Task: estimate the r²SCAN result for N-doped antipolar Pbca HfO₂ (3.12% of anion sites) with charge-compensating vacancies on 1.56% of the O sites (sharing the in-plane lattice of the polar phase's (111) film at +2% biaxial strain, in the orientation where its own energy is lowest, Hf₃₂O₆₁N₂ computational cell) (remark: not checked against measurements).
Answer: shortest cell edge in the pseudocubic setting 5.059 angstrom, intermediate pseudocubic lattice constant 5.126 angstrom and longest pseudocubic lattice parameter 5.269 angstrom

Task: estimate the HISS result for one F atom replacing one O atom in amorphous In-Ga-Zn oxide (In:Ga:Zn atomic ratio 1:4:1) (remark: a learned potential made the glass; not checked against measurements; some of the neutral vacancies are shallow in r2SCAN, and may ionise in a larger cell).
Answer: standard deviation over sites of the Fermi level, counted upwards from the conduction band minimum, at which the ion takes two electrons and parts into a neutral O vacancy and a distant ion (charge +1) 0.33 eV